Simulation summary

crystal; space group; case; functional; remark; result
La2Cu4Zn3Ga; P-4m2; neutral Ga interstitial, 30-atom cell; HISS; -; density of states within about 0.4 eV of the Fermi energy 0.422 states/eV per atom
BaGe2PdSi(100) surface; I4mm; d_slab = 6.8 Å; LDA; -; workfunction 3.9 eV
zinc-blende InP; F-43m; Sb substituting for In, 1 in 16; PBEsol; -; energy of substitution 2.0 eV
Ga7MgSr2; P-4m2; neutral vacant gallium site (VGa) (site 4 of 5), supercell size: 30 atoms, reference: pure elements; PBEsol; doubtful: it relaxed to a cell whose proportions differ from the given one's by over 8%; formation energy 1.1 eV